Calculated properties

amorphous SiO$_{2}$ surface with an OH density of 4.1 nm⁻², HfCl4 adsorbed on a full inhibitor layer of acetic acid (bound by AcOH + OH* → C2H3O2* + H2O; 3.4 per nm²), surface cell area 1.45 nm² by optB88-vdW//r2SCAN+rVV10 (remark: not checked against measurements; one patch of a glass that a learned potential made; the slab has a lower form) → ΔE$_{ads}$ for the molecularly adsorbed state (negative = stable) -1.37 eV